* rhombohedral C2 Ti1 W1(10-10) slab (R-3m), d_slab = 4.4 Å: LDA DOS within ~0.2 eV of EF 0.470 states/eV per atom
* rhombohedral C2 Hf1 Ta1(11-20) slab (R-3m), d_slab = 6.4 Å: r²SCAN DOS within ~0.2 eV of EF 0.356 states/eV per atom
* tetragonal Ba2 Ir1 O4(001) slab (I4/mmm), d_slab = 19.6 Å: LDA DOS within ~0.2 eV of EF 0.479 states/eV per atom
* PtPdSi2 (Pmc21), (010) surface, 18.2 Å film: revPBE DOS within ~0.2 eV of EF 0.413 states/eV per atom
* orthorhombic Mo1 P2(010) slab (Cmc21), d_slab = 5.6 Å: revPBE DOS within ~0.2 eV of EF 0.580 states/eV per atom
* monoclinic Nb1 S8 W3 (Cm), freestanding sheet, 1-layer: r2SCAN+D3(BJ) DOS within ~0.2 eV of EF 0.295 states/eV per atom
* orthorhombic Cu2GeSe3 (Imm2): r²SCAN DOS within ~0.2 eV of EF 0.153 states/eV per atom
* orthorhombic Ga1 H3 Zr1(001) slab (Cmcm), d_slab = 8.2 Å: LDA (remark: doubtful: the cell's symmetry or starting geometry may have kept it from a lower structure) DOS within ~0.2 eV of EF 0.234 states/eV per atom
* TiVO4 (Cmmm), (100) surface, 9.7 Å film: GGA-PBE DOS within ~0.2 eV of EF 0.325 states/eV per atom, spin polarisation near the Fermi level 97.00 %, maximum local spin moment 0.968 μ_B
* In1 Sb1, (100)-oriented film, thickness of about 12 Å, with substitution of the outermost Sb by P: RPBE DOS within ~0.2 eV of EF 0.530 states/eV per atom
* hexagonal diamond Sn(0001) slab (P63/mmc), film thickness: 18.9 Å, termination: H: GGA-PBEsol (remark: doubtful) DOS within ~0.2 eV of EF 0.026 states/eV per atom
* TiNiSi2 (Pmmn), (001) surface, 14.5 Å film: PW91 DOS within ~0.2 eV of EF 0.600 states/eV per atom